Calculated properties

Within revPBE, Au2ClBr in R-3m is found to have a mean density of states in a window of roughly ±0.2 eV centred on EF of 0.299 states/eV per atom and an average Fermi velocity of 4.066 10⁵ m/s. Experimentally, WS2 (P63/mmc) has a Young's modulus of 302.4 GPa (monolayer). 2H-WS2 was studied in vdW-DF-cx, where its Hill-averaged shear modulus GH equals 48.25 GPa, its Young's modulus E in the Hill approximation equals 115.3 GPa, its ΔE (vs. R3m phase) equals -0.02 meV/atom and its ν (Hill average) equals 0.195. Within HSE06, TiHf2NbO8 in Cmm2 is found to have a largest atomic spin magnetic moment of 0.805 μB. Within PBEsol, Ta3Nb3C2N4 in Cm (7.5 GPa) is found to have a unit-cell parameter a of 12.01 Å, a lattice constant b of 2.976 Å, a c lattice constant of 7.465 Å, a density of 12.03 g cm⁻³, an avg. NN distance rNN of 2.172 Å and a minimum first-shell distance around Nb of 2.157 Å. BaPCl in Cc (-2% biaxial strain in the (001) plane) was studied in PBE, where its theoretical smallest direct gap equals 0.814 eV. Within r²SCANh, ordered Sc0.6Al0.4N in R-3m is found to have a theoretical band-gap energy of 1.50 eV. InGa2AlO6 in R3 (uniaxial strain ∥ [1-100]: +0.5%) was studied in r²SCAN, where its average strain perpendicular to the loading direction equals -0.159 %. When SiO2 (low quartz (α-quartz), P3121) is measured, the formation enthalpy is -910.9 kJ/mol (298 K). Within BLYP+D3(BJ), SiO2 in I41/amd is found to have a formation energy per atom of -2.67 eV/atom. Within MS2, SiGe in Ama2 is found to have a cell volume per atom of 21.4 Å3/atom. Within rev-vdW-DF2, CrTaTe4 in P2/m (antiferromagnetic order between adjacent (001) planes) is found to have a mean density of states in a window of roughly ±0.4 eV centred on EF of 0.468 states/eV per atom, a largest atomic spin magnetic moment of 2.634 μB and an E − E(FM start) of -4.75 meV per Cr atom. Cu2ZnTiS4 in Pmn21 was studied in PBEsol, where its ΔE (vs. I-42m phase) equals 3.13 meV/atom and its reciprocal of the direction-averaged inverse hole effective mass equals 0.860 m_e. Measurements on ZnO (P63mc) find a band gap of 3.2 eV (bulk). Within PBE, wurtzite ZnO in P63mc is found to have a theoretical band-gap energy of 0.71 eV. Within PBE+D3(BJ), MoTaS2Se2 in P-6m2 is found to have a formation energy per atom of -0.86 eV/atom. ReMn5Pt2 in P4/mmm (+3% (001) biaxial strain) was studied in r²SCAN+rVV10, where its net magnetic moment μ equals 1.08 μ_B/atom. Within SevenNet-0 (machine-learned potential), ordered Sn0.5Si0.5O2 in P2 is found to have a cell volume per atom of 16.0 Å3/atom. CsKVF5 in C2/m was studied in PBE+U, where its formation energy per atom equals -3.19 eV/atom.